Calculated properties

the transition state of the gas-phase addition MoO2Br2 + SiH4 → Mo(SiH3O)(OH)Br2, singlet path
functional: ωB97X-D3(BJ)
magnitude of the imaginary frequency: 1414 cm-1
Mo-Si distance (additional bond between the two reactants): 3.34 Å
Mo-Si Mayer bond order (additional bond between the two reactants): 0.26
Mo-H distance (additional bond between the two reactants): 2.37 Å
Mo-H Mayer bond order (additional bond between the two reactants): 0.15
total Hirshfeld charge on the first reactant's atoms: -0.05 e

free-standing (112) slab of tetragonal (P42/nmc) Hf₀.₅Zr₀.₅O₂ with 8 cation layers, indexed on a 3.6 × 3.6 × 5.2 Å cell, Hf and Zr in alternate planes, at +3% biaxial strain, bare
functional: r2SCAN+rVV10
remark: not checked against measurements; it may have no barrier to the lower form; only metastable
spacing between cation layers 1 and 2 (counted from the surface, mean of both faces): 1.599 Å
spacing between cation layers 2 and 3 (counted from the surface, mean of both faces): 1.798 Å
spacing between cation layers 3 and 4 (counted from the surface, mean of both faces): 1.708 Å
spacing between cation layers 4 and 5 (counted from the surface, mean of both faces): 1.808 Å

a-SiO₂ of ordinary density, built by bond switching, containing one interstitial Cu atom, Fermi level at mid-gap
functional: DD-PBE0 on r2SCAN geometries
remark: not checked against measurements; the glass is a bond-switching model
most stable charge state: 1 e

amorphous InGaZnO4, Ga atom (bonded to 4 O; to 5 O without the defect; 2.75 Å from the defect) at interstitial H (charge +1; as a hydroxyl; nearest metals Zn at 2.2 Å, Ga at 2.4 Å, In at 2.7 Å, Ga at 2.8 Å and In at 2.9 Å)
functional: r2SCAN
remark: such values missed their lab check; a learned potential made the glass
quadrupole coupling C_Q of ⁷¹Ga: -21.5 MHz
field-gradient asymmetry η: 0.48

antipolar orthorhombic (Pbca) HfO₂ doped with 6.25 cat.% Ce, clamped to the polar phase's (111) plane at +3% biaxial strain, in its own lowest orientation, one quasi-random Hf30Ce2O64 cell
functional: r2SCAN+rVV10
remark: not checked against measurements
energy relative to the polar Pca21 film: -3.9 meV per formula unit

single gas-phase pair of neutral Zn and Ir atoms, lowest electronic state found, relative to the separate atoms
functional: scalar-relativistic ωB97M-V
remark: not checked against measurements; lacks spin-orbit coupling, which matters here
interaction energy (1.6 Å apart): 10.48 eV
interaction energy (1.8 Å apart): 3.172 eV
interaction energy (2 Å apart): 0.349 eV
interaction energy (2.2 Å apart): -0.499 eV

amorphous In-Ga-Zn-O (In:Ga:Zn = 3:1:2), O atom (bonded to 1 In, 1 Ga and 2 Zn at 1.94 to 2.19 Å), defect-free, quenched sample 2
functional: r2SCAN with semicore states
remark: such values missed their lab check; a learned potential made the glass
quadrupole coupling C_Q of ¹⁷O: -3.57 MHz

PtCl₂(CO)₂ + HN(CH₃)₂ → Pt(N(CH₃)₂)Cl(CO)₂ + HCl (protonolysis, gas phase)
functional: ωB97X-D3(BJ)
Pt-Cl distance (reacting bond in the first reactant): 2.28 Å
Pt-Cl Mayer bond order (reacting bond in the first reactant): 0.81
Hirshfeld charge on the Pt in the first reactant: 0.33 e
H-N distance (reacting bond in the second reactant): 1.01 Å
H-N Mayer bond order (reacting bond in the second reactant): 0.98